Calculated properties

wurtzite AlN (P63mc), Be on Al's site next to Sc on Al's site, charge 0, spin 1/2, about C1 symmetry, nucleus: N with 3 Al at 1.88 to 1.89 Å, with the most spin | PBEsol on HSE06 geometries | ¹⁴N isotropic hyperfine coupling constant: 15.7 MHz | ¹⁴N anisotropic hyperfine constant b (A∥ = a + 2b): 28.2 MHz | e²Qq/h (¹⁴N): 4.52 MHz | local spin population from Voronoi analysis: 0.613 electrons
h-BN, substitutional Mg impurity at the B site, at the measured lattice, charge 0, spin 1/2, about C1 symmetry, nucleus: N with 2 B at 1.39 to 1.41 Å and 1 Mg at 1.93 Å, 2.72 Å from the atom with the most spin | HSE | ¹⁴N isotropic hyperfine coupling constant: 26.0 MHz | ¹⁴N anisotropic hyperfine constant b (A∥ = a + 2b): 9.77 MHz | e²Qq/h (¹⁴N): -1.78 MHz | quadrupole asymmetry parameter: 0.55 | local spin population from Voronoi analysis: 0.182 electrons | atomic s spin population ρ$_s$ (PAW sphere): 0.011 electrons
wurtzite GaN (P6$_3$mc, hexagonal), missing Ga atom adjacent to a substitutional S impurity at the N site, charge +1, spin 3/2, about C3v symmetry, nucleus: N with 4 Ga at 1.94 to 1.96 Å, 2.98 Å from the atom with the most spin, mean of 6 alike | PBEsol on HSE06 geometries (remark: the ground state is unsure) | ¹⁴N isotropic hyperfine coupling constant: 1.01 MHz | ¹⁴N anisotropic hyperfine constant b (A∥ = a + 2b): 0.89 MHz | e²Qq/h (¹⁴N): -0.09 MHz | local spin population from Voronoi analysis: 0.050 electrons